When Pnma BaCO3(001) on P63/mmc MoS2(0001) is calculated with r2SCAN+rVV10, the work of separation is 0.286 J/m², the shortest distance across is 3.16 Å and the interface dipole is -0.394 eV.
We ran r2SCAN+rVV10 with HSE06 band edges on a film of Zr3GeO8 (101) (I-42m) on MoTe2 (0001) (P63/mmc) and found that its valence offset (film less substrate) is -2.21 eV and its conduction offset (film less substrate) is 2.30 eV.
When a (010) slab of orthorhombic calcium europium silver silicide (CaEuAgSi3) (Fmmm) is calculated with r2SCAN, the work function is 2.8 eV.
When Bi2GeO5 (100) (Cmc21) covered by Pd (100) (Fm-3m), lattice match 2 is calculated with r2SCAN+rVV10 with HSE06 band edges (remark: this method failed a lab check: a barrier's change between two metals on one substrate), the electron barrier is 0.842 eV and the hole barrier is 2.69 eV.
We ran r2SCAN+rVV10 on Ca2Nb2O7 (110) (Fd-3m) covered by AlP (110) (F-43m) and found that its work of separation is 1.04 J/m², its shortest distance across is 1.83 Å and its interface dipole is 1.56 eV.
We ran r2SCAN+rVV10 on the InSiTe3 bilayer (remark: this method failed a lab check: work of separation) and found that its work of separation is 0.263 J/m².
We ran r2SCAN+rVV10 with HSE06 band edges on the HfS2/PtS2 vdW heterojunction (remark: this method failed a lab check: barrier for holes) and found that its hole barrier from the lower sheet into the upper is -0.0332 eV.
We ran r2SCAN+rVV10 with HSE06 band edges on C2/m Sc2Si2O7(010) on P42/mnm MgF2(110) and found that its valence offset (film less substrate) is 3.27 eV and its conduction offset (film less substrate) is 0.0256 eV.
We ran r2SCAN+rVV10 on Rh2O3 (100) (Pbcn) covered by Sr2Sn (100) (Pnma) and found that its work of separation is 2.38 J/m², its shortest distance across is 2.27 Å and its interface dipole is -2.24 eV.
We ran r2SCAN+rVV10 on Si (110) (Fd-3m) covered by SiS2 (010) (Ibam), lattice match 3 and found that its work of separation is 0.138 J/m², its shortest distance across is 3.32 Å and its interface dipole is -0.527 eV.
We ran r2SCAN+rVV10 on InGaZnO4 (11-20) (R3m) covered by Bi2O2Se (103) (I4/mmm) and found that its work of separation is 0.962 J/m², its shortest distance across is 1.93 Å and its interface dipole is -0.122 eV.
When MgCl2 on HfS3 is calculated with HSE06 with r2SCAN's spin-orbit shift, the calculated lower sheet's gap is 1.94 eV and the calculated upper sheet's gap is 7.44 eV.
We ran r2SCAN+rVV10 with HSE06 band edges on F-43m ZnS(100) on C2/c BiVO4(010) and found that its valence offset (film less substrate) is 2.14 eV and its conduction offset (film less substrate) is 2.41 eV.
We ran r2SCAN+rVV10 on YZn (110) (Pm-3m) covered by TbZn (110) (Pm-3m) and found that its work of separation is 2.56 J/m², its shortest distance across is 3.08 Å and its contact potential is -0.0699 eV.
We ran r2SCAN+rVV10 on PbTiO3 (100) (Pm-3m) covered by NaH (100) (Fm-3m) and found that its work of separation is 0.970 J/m², its shortest distance across is 2.04 Å and its interface dipole is -2.23 eV.
We ran r2SCAN+rVV10 on CoPt (001) (P4/mmm) covered by LaCd (100) (Pm-3m) and found that its work of separation is 4.12 J/m², its shortest distance across is 2.95 Å and its contact potential is -2.26 eV.
We ran r2SCAN+rVV10 with HSE06 band edges on a film of BiGaO3 (001) (Pcca) on Bi2TeO6 (010) (Cmce) and found that its valence offset (film less substrate) is 1.50 eV and its conduction offset (film less substrate) is 1.47 eV.
We ran HSE06 with spin–orbit coupling on Ge0.9375Sn0.0625/AlAs on Ge(110) and found that its hole barrier from the first layer into the second is 1.40 eV, its calculated first layer's gap is 0.482 eV and its calculated second layer's gap is 1.97 eV.
When a film of Ca4Bi2O (001) (I4/mmm) on AuBr (001) (P42/ncm) is calculated with r2SCAN+rVV10 with HSE06 band edges, the valence offset (film less substrate) is 2.07 eV and the conduction offset (film less substrate) is 0.490 eV.
We ran r2SCAN+rVV10 on PdF4 (110) (Fdd2) covered by Cu (111) (Fm-3m) (remark: this method failed a lab check: work of separation) and found that its work of separation is 3.07 J/m².
When PdAs2 (111) (Pa-3) covered by TiGe2 (010) (Fddd) is calculated with r2SCAN+rVV10, the work of separation is 2.24 J/m², the shortest distance across is 2.38 Å and the contact potential is -0.302 eV.
When the Ag host with F solute at T = 500 K is calculated with r2SCAN, the free energy of segregation to grain boundaries is -0.729 eV, the segregation energy at the deepest site is -0.945 eV and the volume added per dissolved atom is -2.34 Å³.
We ran r2SCAN+rVV10 on Sr2Ta2O7 (010) (Cmcm) covered by Pd3B (001) (Pnma) and found that its shortest distance across is 1.42 Å and its interface dipole is 1.48 eV.
We ran r2SCAN+rVV10 on YRh2 (110) (Fd-3m) covered by Na (110) (Im-3m) and found that its work of separation is 1.51 J/m², its shortest distance across is 2.87 Å and its contact potential is -1.34 eV.
When Mo (100) (Im-3m) covered by TiRu (100) (Pm-3m), lattice match 4 is calculated with r2SCAN+rVV10, the work of separation is 6.74 J/m², the shortest distance across is 2.77 Å and the contact potential is 0.0302 eV.
We ran r2SCAN on the SrV–a-HfO2 interface (remark: a learned potential made the glass) and found that its work function of the parted electrode is 2.69 eV and its unrelaxed work of separation is 2.58 J/m².
When SbI3 on In2Se3-tet is calculated with HSE06 with r2SCAN's spin-orbit shift, the calculated lower sheet's gap is 1.50 eV and the calculated upper sheet's gap is 2.42 eV.
We ran r2SCAN+rVV10 on TaN (100) (Fm-3m) covered by HoAs (100) (Fm-3m) and found that its work of separation is 1.36 J/m², its shortest distance across is 2.36 Å and its contact potential is 0.938 eV.
When a film of GaGeTe (0001) (R-3m) on BiPO4 (0001) (P3121) is calculated with r2SCAN+rVV10 with HSE06 band edges, the valence offset (film less substrate) is 3.12 eV and the conduction offset (film less substrate) is -1.17 eV.
We ran r2SCAN+rVV10 on Bi (0001) on KTaO3 (110) (remark: this method failed a lab check: a work of adhesion's change between two substrates) and found that its work of separation is 0.310 J/m², its work of adhesion (at most twice the metal's surface energy) is 0.306 J/m² and its contact angle is 90.9 degrees.
When AlF3 (10-14) (R-3c) covered by BaTiO3 (110) (P4mm) is calculated with r2SCAN+rVV10, the work of separation is 1.37 J/m², the shortest distance across is 1.82 Å and the interface dipole is -3.04 eV.
When a film of LaAlO3 (110) (Pm-3m) on Dy2O3 (110) (Ia-3) is calculated with r2SCAN+rVV10 with HSE06 band edges (remark: 4f levels left out), the valence offset (film less substrate) is -0.252 eV and the conduction offset (film less substrate) is -0.875 eV.